{"compound": "Ac2NI3", "space_group": "Pbcn", "method": "G0W0@r2SCAN, before the exciton", "theoretical fundamental gap from G0W0 without electron–hole interaction [eV]": 4.21}
{"compound": "Lu6CdSnO12", "space_group": "R3", "method": "G0W0@r2SCAN, before the exciton", "theoretical fundamental gap from G0W0 without electron–hole interaction [eV]": 5.33}
{"compound": "corundum-type Mg4Nb2O9", "method": "G0W0@r2SCAN, before the exciton", "theoretical fundamental gap from G0W0 without electron–hole interaction [eV]": 6.09}
{"compound": "C18H16N4S2", "space_group": "P21/c", "method": "G0W0@r2SCAN, before the exciton", "theoretical fundamental gap from G0W0 without electron–hole interaction [eV]": 1.95}
{"compound": "ScGaAl2O6", "space_group": "Pna21", "method": "G0W0@r2SCAN, before the exciton", "theoretical fundamental gap from G0W0 without electron–hole interaction [eV]": 6.65}
{"compound": "LuMoO4F", "space_group": "P21/c", "method": "G0W0@r2SCAN, before the exciton", "theoretical fundamental gap from G0W0 without electron–hole interaction [eV]": 6.38}
{"compound": "AlVO4", "space_group": "I-4", "method": "G0W0@r2SCAN, before the exciton", "theoretical fundamental gap from G0W0 without electron–hole interaction [eV]": 6.52}
{"compound": "TlBaF5", "space_group": "C2/c", "method": "G0W0@r2SCAN, before the exciton", "theoretical fundamental gap from G0W0 without electron–hole interaction [eV]": 6.09}
{"compound": "Mg3Si4(BF4)6F16", "space_group": "C2", "method": "G0W0@r2SCAN, before the exciton", "theoretical fundamental gap from G0W0 without electron–hole interaction [eV]": 14.05}
{"compound": "ScMoO4F", "space_group": "Pnma", "method": "G0W0@r2SCAN, before the exciton", "theoretical fundamental gap from G0W0 without electron–hole interaction [eV]": 6.64}
{"compound": "Cs2Mg2Be3F12", "space_group": "P213", "method": "G0W0@r2SCAN, before the exciton", "theoretical fundamental gap from G0W0 without electron–hole interaction [eV]": 12.73}
{"compound": "MgB4O7", "space_group": "Ama2", "method": "G0W0@r2SCAN, before the exciton", "theoretical fundamental gap from G0W0 without electron–hole interaction [eV]": 10.68}